Simulation summary

compound	system	functional	remark	a_iso(¹¹⁵In) [MHz]	¹¹⁵In hyperfine interaction along the principal axis of weakest coupling [MHz]	intermediate-magnitude principal value of the ¹¹⁵In hyperfine tensor [MHz]	¹¹⁵In hyperfine coupling tensor principal component (largest in magnitude) [MHz]
amorphous form of InGaZnO₄	In atom (neighbours O at 2.07, 2.12, 2.12 and 2.27 Å; H at 1.80 Å; nearest metal Zn at 2.99 Å; 1.8 Å from the defect) at an O vacancy holding one H (charge 0; as H on metal; the missing O was bonded to 3 In; nearest metals In at 2.0 Å, In at 2.2 Å, In at 2.3 Å, Zn at 3.1 Å and In at 3.1 Å)	r²SCAN	not checked against measurements; a learned potential made the glass; the structure isn't a minimum in HSE06; it may ionize in a larger cell; this method's Ga and In couplings were 30 to 70% too small in two measured radicals; the isotropic part lacks core polarization; this form is never the stable one in HSE06	-105	-95.0	-109	-111